Task: estimate the r2SCAN-D4/SMD//B3LYP-D4 result for Si–N bond cleavage by aqueous OH⁻ in the silicon nitride cluster model Si(OH)₃-NHSiH₃ (6 additional explicit water molecules, 1 M etchant, associative mechanism) (remark: this method missed its lab check; ωB97M-V's Si-N barriers are far below those from measured etch rates).
Answer: ΔG‡ at 25 °C (maximum rise in G from the reactants or any prior minimum) 62.1 kJ/mol and lg(k/s⁻¹) per bond from Eyring theory at 25 °C and c(etchant) = 1 mol/L 1.9

Task: estimate the HSE result for an O vacancy near the interface of HfO2/SiO2 on Si(001) (model 2) (depth 2.0 Å into a-HfO₂ from the second SiO₂–HfO₂ interface (interface 3), bonded to 3 Hf) (remark: one site in one model; one charge is only metastable; the glass itself may hold the carrier; the defect moves or rebonds away from this site; a lower structure may be missing; this method missed its lab check; includes rebonding).
Answer: mass-weighted distortion ΔQ (+2/0) 24.7 amu^½ Å